DFT results

We ran DFT (r2SCAN) on the (013) BaY₂NiO₅ surface (Immm) and found that its surface energy is 1.06 J/m².

We ran r2SCAN+rVV10 on the (21-31) SnGe₃Te₄ surface (R3m) and found that its surface energy is 0.42 J/m².

When the (11-1) Sr₂YSbO₆ surface (P2₁/c) is calculated with DFT (r2SCAN), the surface energy is 1.24 J/m².

When the (21-31) Tm₃CrO₆ surface (R-3) is calculated with DFT (r2SCAN), the surface energy is 1.52 J/m².

We ran DFT (r2SCAN) on the (201) Sc₈RuAg₂ surface (C2/m) and found that its surface energy is 1.26 J/m².

We ran DFT (r2SCAN) on the (101) SrLaFeO₄ surface (I4mm) (remark: may be polar) and found that its surface energy is 1.12 J/m².

We ran DFT (r2SCAN) on the (31-2) Fe₃Co₇ surface (C2/m) and found that its surface energy is 2.52 J/m².

We ran DFT (r2SCAN) on the (10-11) MgHg₇O₈ surface (P3m1) (remark: perhaps lowered by a distortion) and found that its surface energy is 0.32 J/m².